First-principles data

With DFT-LDA, we obtain for PtNiS2 in R3m a heat of formation of -0.39 eV per atom.

With DFT (PBE), we obtain for AlRu2Ta in #123 a cell volume per atom of 14.8 Å^3/atom.

With rVV10, we obtain for a neutral Se-on-W antisite defect in MoWSe2Te2 in #187 (24-atom host supercell) an avg. 1NN radial relaxation around the defect (+ outward, − inward) of 0.123 Å and a maximum displacement of a host atom from its unrelaxed position of 0.187 Å.

With AM05, we obtain for CoAuCuIn in F-43m (remark: doubtful) a magnetization M of 0.20 μB/atom.

Calculations on TaSnSe4 in P-3m1 with PBE+D3(BJ) (remark: doubtful) yield a D(E) averaged from about 0.4 eV below to about 0.4 eV above EF of 0.547 states/eV per atom.

With vdW-DF2, we obtain for Sn2CaBaO6 in #225 an elastic Debye temperature θD of 497.8 K.

With DFT (r2SCAN), we obtain for F substituting for O (4-fold site) in hexagonal lanthanum(III) oxide (1 out of 18) a theoretical largest Eg near the Fermi energy of 4.266 eV and a theoretical HOMO-LUMO gap of 0.000 eV. Experiment gives undoped La2O3 (hexagonal, P-3m1) a band gap of 5.8 eV.

With DFT-LDA, we obtain for ZnGeSn2O6 in R3 a cell volume per atom of 11.9 Å^3/atom.

Calculations on NbW2MoSi8 in Cmmm with DFT (PBE) yield a D(E) averaged from about 0.4 eV below to about 0.4 eV above EF of 0.231 states/eV per atom.

Calculations on TiGe3O8 in #156 with DFT (PBEsol) yield a ⟨ε∞⟩ of 2.520.

With DFT (PBE), we obtain for Ge substituting for P in ordered AlP0.25Sb0.75 in #25 (+2% (001) epitaxial strain, dopant fraction 1/4) (remark: doubtful: it includes the strain energy of another functional's geometry) a substitution energy of 1.49 eV.

Calculations on the (110) NaCl-type potassium hydride surface (11.9-Å-thick slab) with DFT (PBEsol) yield a film thickness measured between the outermost atomic centers of 9.748 Å and a min. internuclear distance of 2.676 Å.

Calculations on the (11-20) surface of InScO3 in P3m1 (10.1 Å film) with hybrid DFT (HSE06) yield a theoretical minimum vertical band gap of 3.023 eV.

Calculations on the (010) Ta2ZrC3 surface in #71 (6.8-Å-thick slab) with DFT (r2SCAN) yield an E_vac − EF of 3.30 eV.

Calculations on the (101) BiNa surface in #123 (16.9-Å-thick slab) with LDA+SOC (remark: doubtful: it includes the strain energy of another functional's geometry) yield a specific surface energy of 0.33 J m⁻².

With PET-OMat-S (machine-learned potential), we obtain for the (100) K2NiF4-type cesium tetrachlorocadmate surface (13.4-Å-thick slab) a specific surface energy of 0.14 J m⁻².